First-principles data

Task: estimate the DFT-r2SCAN result for CrPt2 (space group Immm) (at the lattice parameters of NbPt2).
Answer: mean distance to the closest neighbouring atom 2.780 angstrom and average of the 12 shortest interatomic distances from the Cr site 2.812 angstrom

Q: What does OFR2 give for UAuP2 (space group I4/mmm) (remark: doubtful)?
A: The magnetic moment per atom is 0.33 μ_B/atom.

Task: estimate the r2SCAN+rVV10 result for CrAlF6 (space group P4/mmm) (P4/mmm site ordering, fraction of unlike pairs = 67%).
Answer: V/N 12.6 Å³/atom

Q: What does DFT-r2SCAN give for Ca2Fe2Sn2C (space group C2/m) (remark: doubtful: it includes the strain energy of another functional's geometry)?
A: The ΔH_f is -0.11 eV/atom.

Q: What does DFT-r2SCAN give for ordered Ta0.25Nb0.75B (space group Pm-3m) (+0.8% uniaxial strain parallel to [110])?
A: The crystallographic density D_x is 8.533 g/cm³, the mean distance to the closest neighbouring atom is 2.299 angstrom, the shortest B–X distance (X in the first shell) is 2.299 angstrom, the distance from B to its farthest first-shell neighbor is 2.307 angstrom and the average strain perpendicular to the loading direction is -0.201 %.

Task: estimate the DFT-r2SCAN result for NpPt2Ge2 (space group I4/mmm) (remark: not the ground state; doubtful: it includes the strain energy of another functional's geometry).
Answer: ΔH_f -0.69 eV/atom

Task: estimate the DFT-PBEsol result for ordered Mg0.5Zn0.5S (space group P3m1).
Answer: ΔH_f -1.11 eV/atom

Q: What does DFT-r2SCAN give for Cd2Be3S5 (space group I-4m2)?
A: The m_e* is 0.27 m_e.

Q: What does BEEF-vdW give for C10H8Br2F2Sb2Pt (space group P-1) (remark: doubtful: it includes the strain energy of another functional's geometry)?
A: The ΔH_f is -0.05 eV/atom.

Task: estimate the LDA+U result for cubic BaVO3.
Answer: computed energy band gap 0.00 eV

Task: estimate the DFT-r2SCAN result for Nb5B6 (space group Cmmm) (+1.5% uniaxial strain along [010], other dimensions held).
Answer: mean distance to the closest neighbouring atom 2.108 angstrom, shortest B–X distance (X in the first shell) 1.834 angstrom and distance from B to its farthest first-shell neighbor 1.882 angstrom

Q: What does MACE-MPA-0 (machine-learned potential) give for CaCoIn (space group Pnma) (at p = 1 GPa)?
A: The V/N is 21.2 Å³/atom.